Compound & Symmetry & Case & Theory & Remark & Result \\
\hline
Nb4Co3Ni3Cu2 & Pm & +0.8% biaxial strain in the (001) plane & HSE06 & doubtful: this method may have relaxed the cell to another structure than the given one & D(E) averaged from about 0.4 eV below to about 0.4 eV above EF 0.785 states/eV per atom \\
Sc2CrNi9 & #123 & +0.5% uniaxial strain along [001] & r2SCAN & - & D(E) averaged from about 0.4 eV below to about 0.4 eV above EF 0.818 states/eV per atom; spin polarisation of the electronic states near the Fermi level 50.18 %; highest spin moment of any atom 2.177 Bohr magnetons \\